Calculations on interstitial N next to interstitial O in 4H-SiC (P63mc) (4H polytype, charge 0, spin 1/2, about Cs symmetry, nucleus: C with 4 Si at 1.84 to 1.91 Å, 2.67 Å from the atom with the most spin, mean of 2 alike) with HSE06 (remark: this charge is never the stable one) yield a principal ¹³C hyperfine value (smallest in size) of 10.7 MHz, a principal ¹³C hyperfine value (middle in size) of 10.8 MHz, a principal ¹³C hyperfine value (largest in size) of 17.5 MHz and a core-polarization part of the isotropic ¹³C hyperfine coupling of -1.88 MHz.